Computed values

| compound | symmetry | system | experiment | method | remark | result |
|---|---|---|---|---|---|---|
| silver indium diselenide | R3m, No. 160 | (11-20)-oriented surface, slab thickness = 8.6 Å | - | HSE06 hybrid DFT | doubtful: this k-mesh is coarse for a metal | ionization potential 6.07 eV |
| Ti9HfGe6 | P312, No. 149 | - | - | r2SCAN meta-GGA | - | electronic density of states near the Fermi level (within about 0.4 eV) 0.675 states/eV per atom |
| SnCd6O8 | Fm-3m, No. 225 | neutral O monovacancy (5-fold site), 30-atom supercell | - | HSE06 hybrid DFT | - | computed maximum bandgap in the neighbourhood of the Fermi energy 0.221 eV; computed energy of the lowest unoccupied state relative to the highest occupied state 0.221 eV |
| CaBe2Ge2-type Pd2SrSb2 | - | (100)-oriented surface, slab thickness = 13.9 Å | - | HSEsol | doubtful: it includes the strain energy of another functional's geometry | specific surface energy 0.82 J/m2 |
| gallia | R3m, No. 160 | - | Ga2O3 (β): band gap = 4.6 eV (bulk sample, REELS) | HSE06 hybrid DFT | - | computed maximum bandgap in the neighbourhood of the Fermi energy 3.730 eV; computed energy of the lowest unoccupied state relative to the highest occupied state 3.730 eV |
| AlCu2Ta | P4/mmm, No. 123 | (110)-oriented surface, slab thickness = 6.1 Å | - | optB88-vdW | doubtful | electronic density of states near the Fermi level (within about 0.2 eV) 0.660 states/eV per atom |
| SiGe5O12 | Cm, No. 8 | - | - | rigid-ion Morse (force field) | - | Debye temperature from elastic constants 340.1 K |
| HgCd2Mg2Te5 | Imm2, No. 44 | (100)-oriented surface, slab thickness = 6.9 Å | - | HSE06 hybrid DFT | - | ionization potential 5.86 eV |
| 4H-tin(IV) sulfide | P6_3mc, No. 186 | Mn substitutional on Sn, sublattice concentration 1/18 | - | DFT (PBEsol) | - | net spin magnetic moment per cell 3 μ_B; maximum local spin moment 3.270 μ_B |
| Si2GeSn | Fmm2 | - | - | r2SCAN meta-GGA | - | unit-cell parameter a 4.035 Å; b-axis length 9.731 Å; c-axis length 10.36 Å |
| SrBaS2O8 | P-3m1, No. 164 | N substitutional on O (1-fold site), sublattice concentration 1/24 | - | r2SCAN meta-GGA | - | unit-cell parameter a 5.415 Å; c-axis length 8.049 Å; average distance from the impurity site to its closest neighbour 1.554 Å; per-atom volume change ΔV/V0 0.369 % |
| Co4FeGe | C2/m, No. 12 | (110)-oriented surface, slab thickness = 12.6 Å | - | HSE06 hybrid DFT | doubtful | work function 4.16 eV |
| Au2Y2SiGe | Cm, No. 8 | - | - | PET-OMAD-S (machine-learned potential) | - | aggregate shear-wave velocity VS 2.256 km/s; Debye temperature from elastic constants 276.2 K |
| Pd4Sr2P3 | I-4m2, No. 119 | (100)-oriented surface, slab thickness = 6.3 Å | - | HISS | - | computed electronic band gap 0.00 eV |
| SnGeS2Se2 | C2/m, No. 12 | - | - | r2SCAN+D3(BJ) | - | cell volume per atom 23.3 Å³/atom |
| Zn2CdMgSeS3 | Cm, No. 8 | - | - | HSE06 hybrid DFT | - | computed electronic band gap 2.28 eV |
| Ni4Co4Fe | I4/mmm, No. 139 | (001)-oriented surface, slab thickness = 5.2 Å | - | r2SCAN+rVV10 | doubtful: it includes the strain energy of another functional's geometry | specific surface energy 2.85 J/m2 |
| low-pressure magnesium boronitride | - | Ge substitutional on B, doped with 25% germanium | - | HSE06 hybrid DFT | - | net spin magnetic moment per cell 1 μ_B; maximum local spin moment 0.200 μ_B |
| α-aluminium oxide | - | P substitutional on Al, sublattice concentration 1/16 | - | HSE06 hybrid DFT | - | ΔE_sub 7.52 eV |
| Pd2Pu | Fd-3m, No. 227 | - | - | DFT (PBEsol) | - | electronic density of states near the Fermi level (within about 0.4 eV) 2.290 states/eV per atom; DOS spin polarization near EF 78.68 %; maximum local spin moment 5.042 μ_B |
| chalcopyrite cadmium tin diphosphide | I-42d, No. 122 | Mg substitutional on Cd, sublattice concentration 1/8 | - | HSE06 hybrid DFT | - | unit-cell parameter a 5.932 Å; c-axis length 11.56 Å; average distance from the impurity site to the 4 nearest atoms 2.549 Å; per-atom volume change ΔV/V0 -0.289 % |
| Re3PtFe4 | Fmm2 | - | - | HISS | - | electronic density of states near the Fermi level (within about 0.4 eV) 0.589 states/eV per atom |
| In2CuPd5 | Pbam, No. 55 | Ag substitutional on Cu, sublattice concentration 1/4 | - | DFT (PBEsol) | - | ΔE_sub 0.09 eV |
| Na2CdBr4 | Cmmm | Rb substituting for Na, 1 in 8 | - | r2SCAN meta-GGA | - | ΔE_sub -0.01 eV |
| YInI6 | C2 | sheet, 2 layers | - | MS1 | - | computed direct gap Eg,dir 2.216 eV |
| Sn2IrLa6 | P-62m, No. 189 | - | - | PET-OMat-S (machine-learned potential) | - | shear modulus (VRH average) 13.91 GPa; VRH Young's modulus 38.02 GPa; c11 64.96 GPa; c12 36.17 GPa; c13 43.11 GPa; c33 54.82 GPa |
| GaInSe2 | P3m1, No. 156 | sheet, 1L | - | rev-vdW-DF2 | doubtful | ionization potential 6.03 eV |
| Ag2RhSr4 | C2/m, No. 12 | - | - | DFT (PBEsol) | - | incompressibility 28 GPa |
| Cu2ICl | P-4m2, No. 115 | - | - | DFT (PBEsol) | - | cell volume per atom 22.1 Å³/atom |
| Ru3Nb3GeSi2 | P-62m, No. 189 | - | - | r2SCAN meta-GGA | - | formation enthalpy -0.60 eV/atom |
| Al8CoLa2 | Cmmm, No. 65 | Hg substitutional on Al (site 3 of 3), sublattice concentration 1/24 | - | r2SCAN-L | doubtful: the cell isn't fully relaxed | ΔE_sub 0.92 eV |
| In5NP2As2 | Cm | - | - | SevenNet-l3i5 (machine-learned potential) | - | shear modulus (VRH average) 27.54 GPa; VRH Young's modulus 70.80 GPa; Hill-averaged Poisson ratio 0.286; hardness (Vickers, empirical estimate) 4.158 GPa; polycrystalline longitudinal elastic wave velocity vl 4.145 km/s; aggregate shear-wave velocity VS 2.271 km/s |